1. Ca2MgPt2 (space group Immm), relaxed using the r2SCAN functional, a the shortest axis and c the longest: DFT-PBEsol ⟨vF⟩ 7.18 ×10⁵ m/s
2. ZrRhGa (space group P-62m), r²SCAN geometry: DFT-r2SCAN ⟨vF⟩ 3.99 ×10⁵ m/s
3. K4P3 (space group Cmcm), r2SCAN structure, axes a < b < c: DFT-PBEsol (remark: without dispersion, so weakly bound layers or chains may lie too far apart) ⟨vF⟩ 3.00 ×10⁵ m/s
4. HfNi2Si2 (space group I4/mmm), r2SCAN structure: DFT-HSE06 ⟨vF⟩ 7.81 ×10⁵ m/s
5. LiTl (space group Pm-3m), r2SCAN structure: r2SCAN + SOC ⟨vF⟩ 13.0 ×10⁵ m/s
6. YWC2 (space group Pnma), r2SCAN structure, axes b < a < c: DFT-r2SCAN ⟨vF⟩ 4.62 ×10⁵ m/s
7. potarite (PdHg) (space group P4/mmm), r²SCAN geometry: DFT-HSE06 ⟨vF⟩ 13.4 ×10⁵ m/s
8. shandite-type Rh3Tl2S2, r²SCAN geometry: r2SCAN + SOC ⟨vF⟩ 3.21 ×10⁵ m/s
9. Zr5Sn4 (space group P63/mcm), r²SCAN geometry: DFT-r2SCAN ⟨vF⟩ 3.94 ×10⁵ m/s
10. BaCu4As2 (space group R-3m), r2SCAN structure: DFT-HSE06 ⟨vF⟩ 6.46 ×10⁵ m/s
11. YPd2O4 (space group I41/a), r²SCAN geometry: LAK ⟨vF⟩ 4.40 ×10⁵ m/s
12. Mg2Ir5ZnB2 (space group P4/mbm), r²SCAN geometry: DFT-HSE06 ⟨vF⟩ 8.52 ×10⁵ m/s
13. Li2AgPb (space group F-43m), r²SCAN geometry: DFT-PBEsol ⟨vF⟩ 10.3 ×10⁵ m/s
14. NaSnS2 (space group R-3m), r2SCAN structure: DFT-r2SCAN (remark: the lattice has imaginary phonons at 295 K in one or more functionals) ⟨vF⟩ 3.93 ×10⁵ m/s
15. Li2PdIn (space group F-43m), r²SCAN geometry: DFT-HSE06 ⟨vF⟩ 11.1 ×10⁵ m/s
16. YCu4In (space group F-43m), r2SCAN structure: DFT-r2SCAN (remark: its Fermi surface is small, so slight doping could change this greatly) ⟨vF⟩ 4.34 ×10⁵ m/s
17. Nb5Ga4 (space group P63/mcm), r2SCAN structure: r2SCAN + SOC ⟨vF⟩ 3.48 ×10⁵ m/s
18. YHg (space group Pm-3m), r2SCAN structure: DFT-HSE06 ⟨vF⟩ 7.31 ×10⁵ m/s
19. Li2PdH2 (space group I4/mmm), r2SCAN structure: r2SCAN + SOC ⟨vF⟩ 8.00 ×10⁵ m/s
20. Lu5Au2Te2 (space group Cmce), relaxed using the r2SCAN functional, b the shortest axis and a the longest: DFT-PBEsol (remark: without dispersion, so weakly bound layers or chains may lie too far apart) ⟨vF⟩ 1.92 ×10⁵ m/s
21. Pt5HgP (space group P4/mmm), r²SCAN geometry: DFT-r2SCAN ⟨vF⟩ 6.15 ×10⁵ m/s
22. Lu2Mo2C3 (space group C2/m), relaxed using the r2SCAN functional, b the shortest axis and a the longest: DFT-r2SCAN ⟨vF⟩ 4.16 ×10⁵ m/s
23. Lu3Cu4Ge4 (space group Immm), relaxed using the r2SCAN functional, a the shortest axis and c the longest: LAK ⟨vF⟩ 6.76 ×10⁵ m/s
24. La2Pd2In (space group P4/mbm), r2SCAN structure: DFT-HSE06 ⟨vF⟩ 5.04 ×10⁵ m/s
25. Sc2BC2 (space group I4/mmm), r²SCAN geometry: DFT-r2SCAN ⟨vF⟩ 4.74 ×10⁵ m/s
26. HfMoSi (space group Pnma), r2SCAN structure, axes b < a < c: DFT-r2SCAN ⟨vF⟩ 4.17 ×10⁵ m/s
27. Y2CdGe2 (space group P4/mbm), r²SCAN geometry: LAK ⟨vF⟩ 5.47 ×10⁵ m/s
28. CaSn (space group Cmcm), geometry optimized at the r²SCAN level, axis convention c < a < b: r2SCAN + SOC ⟨vF⟩ 5.40 ×10⁵ m/s
29. LuZn12 (space group I4/mmm), r²SCAN geometry: DFT-HSE06 ⟨vF⟩ 12.3 ×10⁵ m/s
30. beta-Sr2GeN2, relaxed using the r2SCAN functional, a the shortest axis and c the longest: LAK (remark: its Fermi surface is small, so slight doping could change this greatly) ⟨vF⟩ 3.24 ×10⁵ m/s
31. NiBe (space group Pm-3m), r²SCAN geometry: DFT-HSE06 (remark: the lattice has imaginary phonons at 295 K in one or more functionals) ⟨vF⟩ 9.13 ×10⁵ m/s
32. YAl (space group Pm-3m), r2SCAN structure: DFT-HSE06 ⟨vF⟩ 7.48 ×10⁵ m/s